DFT results

Task: estimate the transition-state theory on optB88-vdW//r²SCAN+rVV10 result for the reaction CHO2* + H2O → HCOOH + OH* at a full inhibitor layer of HCOOH (bound by HCOOH + OH* → CHO2* + H2O; 4.1 per nm²) on amorphous SiO2 with 4.1 OH per nm² (1.45 nm² cell, gas at 10 Pa) (remark: r2SCAN+rVV10 missed its lab check on layers' densities and losses; one patch of a glass that a learned potential made; the loss may only thin the layer; the reference surface relaxed to a lower form; the slab has a lower form).
Answer: log10 of net reaction events per site per second at 150 °C, disregarding competing reactions 1.3, log10 of net reaction events per site per second at 250 °C, disregarding competing reactions 1.0, log10 of net reaction events per site per second at 350 °C, disregarding competing reactions 0.9 and log10 of net reaction events per site per second at 450 °C, disregarding competing reactions 0.7